CoPdSbAs (Pmm2) by WC (remark: doubtful: it includes the strain energy of another functional's geometry) => energy of formation -0.24 eV per atom
Ge2SbBiSe5, isolated sheet, 180°-twisted bilayer with Se directly above non-interfacial Se by RPBE => calculated smallest direct gap 0.438 eV